Computed values

r2SCAN run on Lu5Ge3O [P63/mcm, hexagonal] finished: states at the Fermi level = 0.29 per eV per atom
r2SCAN run on HfMn2Pd8 [C2/m] finished: states at the Fermi level = 0.44 per eV per atom
r2SCAN run on Ti3Ta4W2 [P-1, triclinic] finished: states at the Fermi level = 1.10 per eV per atom
r2SCAN run on Mg2GaGe [P21/m, monoclinic] finished: states at the Fermi level = 0.19 per eV per atom
r²SCAN+U+rVV10 run on NiOBr [P4/nmm] finished: states at the Fermi level = 0.31 per eV per atom
r2SCAN run on Zr4RhCd [P4/mmm, tetragonal] finished: states at the Fermi level = 0.69 per eV per atom
r2SCAN run on La4Pt7 [C222, orthorhombic] finished: states at the Fermi level = 0.53 per eV per atom
r2SCAN run on Nb2CoIr5 [Amm2, orthorhombic] finished: states at the Fermi level = 0.39 per eV per atom